Calculated properties

compound  space group  lab value  theory  E_f [eV/atom]
MgNaPt2  P4/mmm, No. 123  -  DFT (PBE)  -0.49
Ir3Mg4ScY2  P4/mbm, No. 127  -  DFT (r2SCAN)  -0.42
Ca6Y2NiPt  Amm2  -  DFT (r2SCAN)  -0.33
H7IrSr  Cmcm, No. 63  -  r²SCAN+rVV10  -0.44
Ac2O4Zn  P4/nmm, No. 129  -  DFT (r2SCAN)  -3.02
Ag2S4SnSr  I222, No. 23  -  DFT (r2SCAN)  -0.87
CoSi  P-62m, No. 189  CoSi (P213): formation enthalpy = -100 kJ/mol (298 K)  DFT (r2SCAN)  -0.32
AgCsTe  P4/nmm, No. 129  -  r²SCAN+rVV10  -0.73
CuSn3Sr  I4mm, No. 107  -  DFT (r2SCAN)  -0.34
AgHfTe3Tl  P2_1/m, No. 11  -  DFT (PBEsol)  -0.51
Al2Be2Co3Cu2  I4mm, No. 107  -  DFT (r2SCAN)  -0.27
CGeV2  P6_3/mmc, No. 194  -  DFT (r2SCAN)  -0.54
GeP2  Pnma, No. 62  -  DFT (r2SCAN)  -0.02
KNaTe  Pnma  -  DFT (r2SCAN)  -1.22
Cd4P3Tl  P4/mmm, No. 123  -  DFT (r2SCAN)  -0.04
CaZnSn  P63mc  -  DFT (r2SCAN)  -0.59